Computed values

Formula, Space group, Case, Theory, Result
tetragonal In₂GeTe (110), I4̄2d, -, the study of adsorption in HSE06 (starting from r²SCAN's structures), adsorption energy E_ads of H at the HSE06 level 0.18 eV
Ca2Rh3Al, R-3m, (10-11) surface, the study of adsorption in HSE06 (starting from r²SCAN's structures), adsorption energy E_ads of H at the HSE06 level -0.76 eV; adsorption energy E_ads of S at the HSE06 level -2.442 eV; hydrogen adsorption energy minus sulfur adsorption energy with the HSE06 hybrid functional 1.68 eV
orthorhombic ZrTi₃N₄ (201), Cmmm, -, the study of adsorption in HSE06 (starting from r²SCAN's structures), adsorption energy E_ads of H at the HSE06 level -0.17 eV; adsorption energy E_ads of Cl at the HSE06 level -2.22 eV; hydrogen adsorption energy minus chlorine adsorption energy with the HSE06 hybrid functional 2.05 eV
rhombohedral Mg₂BiN (0001), R3̄m, -, the study of adsorption in HSE06 (starting from r²SCAN+rVV10's structures), adsorption energy E_ads of H at the HSE06 level -0.38 eV